Simulation summary

| compound | symmetry | case | functional | theoretical least direct gap by G0W0, before the exciton [eV] |
|---|---|---|---|---|
| InGa3B4O12 | R32, no. 155 | gap: G0W0 | G₀W₀@r²SCAN | 5.64 |
| As2S9 | R32, no. 155 | gap: G0W0 | G₀W₀@r²SCAN | 4.03 |
| Ba3V6O19 | P1, no. 1 | gap: G0W0 | G₀W₀@r²SCAN | 4.06 |
| wolframite-type TaScO4 | P2/c, no. 13 | gap: G0W0 | G₀W₀@r²SCAN | 6.35 |
| InZn4Na3F12 | R3, no. 146 | gap: G0W0 | G₀W₀@r²SCAN | 6.92 |